Computed values

DFT (r2SCAN) run on Al4CuSb3Te2 (I-4m2) finished: formation energy per atom = -0.3 eV atom⁻¹
DFT (r2SCAN) run on Sc3P2S (P63/mmc) finished: computed band-gap energy = 0.0 eV
hybrid DFT (HSE06) run on cubic boron antimonide finished: computed band-gap energy = 1.2 eV
DFT (r2SCAN) run on RhThSb (F-43m) finished: G = 47 GPa, elastic modulus = 125 GPa